First-principles data

Within PET-MAD-S 1.6 (machine-learned potential), tetragonal MgCd2ZnTe4 (space group I-4, No. 82) is found to have a formation energy from the elements of -0.71 eV per atom. Within HSE, orthorhombic IrGa2 (space group Immm, No. 71) is found to have a DOS within ~0.4 eV of E_F of 0.360 states/eV per atom and a Γ-point frequency of the computational cell's topmost phonon branch of 215.9 1/cm. titanite-type CaGe2O5 (space group C2/c, No. 15) (uniaxial ε_[010] = -3%, ε_⊥ = 0) was studied in PET-OMat-S (machine-learned potential), where its strain energy equals 9.457 meV/atom and its uniaxial stress (tension positive) equals -8.709 GPa. tetragonal Li2InGaSe4 (space group I-4, No. 82) (pressurized to 1.5 GPa) was studied in B3LYP, where its theoretical E_g equals 3.09 eV.